{"compound": "GeSi2O6", "space_group": "C222", "system": "+0.5% (001) biaxial strain", "method": "rigid-ion Morse (force field)", "energy relative to the unstrained cell [meV/atom]": 0.303, "mean in-plane stress, positive in tension [GPa]": 0.651}
{"compound": "Pb2CGe", "space_group": "P-4m2", "method": "optB88-vdW", "bulk modulus [GPa]": 46}
{"compound": "ordered In0.4Al0.6Sb0.2As0.8", "space_group": "Cm", "method": "DFT (LDA)", "remark": "doubtful: it includes the strain energy of another functional's geometry", "formation energy [eV/atom]": -0.3}
{"compound": "CsHgAs3O6", "space_group": "R3", "method": "MACE-MPA-0 (machine-learned potential)", "shear modulus (Hill average) [GPa]": 4.27, "Young's modulus (Hill average) [GPa]": 12.09, "elastic constant C11 [GPa]": 26.49, "elastic constant C12 [GPa]": 21.37, "elastic constant C13 [GPa]": 15.00, "elastic constant C33 [GPa]": 64.03}
{"compound": "zinc(II) oxide (ZnO)", "space_group": "F-43m", "measured": "ZnO (P63mc): hole mass = 0.59 m_e (overall value)", "method": "DFT-r2SCAN", "hole mass (harmonic mean over directions) [m_e]": 0.512}
{"compound": "ordered W0.5Mo0.5N", "space_group": "P-3m1", "system": "+2% (0001) biaxial strain", "method": "DFT-PBE", "lattice constant a [Å]": 2.916, "lattice constant c [Å]": 5.677, "density [g/cm³]": 12.23, "mean distance to the nearest neighbour [Å]": 2.198, "shortest distance from Mo to its first shell of neighbours [Å]": 2.211, "longest distance from Mo to its first shell of neighbours [Å]": 2.211}
{"compound": "SnGeSiO6", "space_group": "P2", "method": "HSE06@PBE", "calculated band gap [eV]": 4.8}
{"compound": "Fe2PtNi", "space_group": "P2/m", "system": "ε = +3% along [010], all other strain components zero", "method": "WC", "calculated band gap [eV]": 0.0}
{"compound": "Na3AsS4", "space_group": "I-43m", "method": "revTPSS", "formation energy [eV/atom]": -0.8}
{"compound": "ordered Zr0.75Hf0.25O2", "space_group": "P4/mmm", "system": "under 1.5 GPa", "method": "DFT (LDA)", "remark": "doubtful", "hole mass (harmonic mean over directions) [m_e]": 0.713}
{"compound": "HfMo2N3", "space_group": "P-6m2", "method": "DFT-PBEsol", "volume [Å³/atom]": 10}
{"compound": "TiSnS4", "space_group": "P3m1", "method": "SevenNet-0+D3(BJ) (machine-learned potential)", "elastic constant C44 [GPa]": 5.70, "Poisson's ratio (Hill average)": 0.304}
{"compound": "ordered ZnS0.8Se0.2", "space_group": "R3m", "method": "DFT-PBEsol", "volume [Å³/atom]": 20}
{"compound": "Li3VS4", "space_group": "P-43m", "method": "DFT-r2SCAN", "calculated smallest direct gap [eV]": 2.433}
{"compound": "CuPt-ordered In0.5Ga0.5Sb", "method": "PET-MAD-S 1.6 (machine-learned potential)", "volume [Å³/atom]": 32}
{"compound": "In2GaPSb2", "space_group": "P3m1", "method": "DFT-PBEsol", "calculated band gap [eV]": 0.0}
{"compound": "CaTiCl5", "space_group": "C2/c", "system": "-0.75% axial strain in the [001] direction", "method": "DFT-PBEsol", "longest distance from Ti to its first shell of neighbours [Å]": 2.432, "mean transverse strain [%]": 0.200}
{"compound": "zirconium diselenide (ZrSe2)", "space_group": "P-3m1", "system": "+2% axial strain in the [1-100] direction", "method": "DFT (LDA)", "lowest optical phonon at the zone centre (negative if imaginary) [cm⁻¹]": 106.5}
{"compound": "Li2AuSn", "space_group": "F-43m", "method": "DFT-PBEsol", "elastic constant C44 [GPa]": 53.31, "Poisson's ratio (Hill average)": 0.311}
{"compound": "anti-ReO3 copper(I) nitride", "system": "-3.6% axial strain in the [001] direction", "method": "PBEsol+U", "energy relative to the unstrained cell [meV/atom]": 13.25}
{"compound": "Pt2CuAl", "space_group": "P4/mmm", "system": "ε = +3% along [110], all other strain components zero", "method": "DFT-PBEsol", "density of states within about 0.2 eV of the Fermi level [states/eV per atom]": 0.188, "mean Fermi velocity [10⁵ m/s]": 6.103, "energy relative to the unstrained cell [meV/atom]": 12.85, "uniaxial stress, positive in tension [GPa]": 9.598}
{"compound": "PtS", "space_group": "P42/mmc", "method": "DFT-PBEsol", "remark": "without LO-TO splitting", "highest zone-center phonon frequency [cm-1]": 475}
{"compound": "Pb6OTe5", "space_group": "C2/m", "method": "DFT-PBE", "remark": "doubtful", "mean electron effective mass [m_e]": 0.15}
{"compound": "ordered HgSe0.4Te0.6", "space_group": "I-4m2", "method": "PBE0", "calculated band gap [eV]": 0.4}